formula  symmetry  case  functional  remark  substitution energy [eV]
NiAl2O4  I41/amd  Ta substituting for Ni, 1 in 4  DFT-r2SCAN  doubtful: the run may have ended in a false, metastable or unconverged electronic or spin state  -1.25
YCu3O4  Pm-3n  F substituting for O, 1 in 16  WC  doubtful: it includes the strain energy of another functional's geometry  -0.40